Calculations on an ordered monolayer of the silanetriol C12H28O3Si (O-H* + R-Si(OH)3 → O-Si(OH)2R* + H2O, R = dodecyl) on α-quartz SiO2(10-10) with 7.6 vicinal silanols per nm² (packing density 3.82 molecules/nm², 1 per supercell) with rev-vdW-DF2 (remark: this kind of calculation missed its lab check; such changes were mostly too negative; the silanes aren't cross-linked) yield a surface-dipole contribution to the work function change on coating (vacuum-level step, no band bending) of -0.20 eV.

Calculations on ClF3 adsorbed on fluorinated bixbyite Y2O3(111) with 3.1 bridging F per nm² (coverage 0.52 per nm², reacted: split into F2Cl (on Y) and F (on Y), 1 Cl-F bond opened) with rev-vdW-DF2//r2SCAN+rVV10 (remark: not checked against measurements; other products may be lower) yield a reactive adsorption energy relative to the gas-phase molecule (negative = exothermic) of -4.05 eV.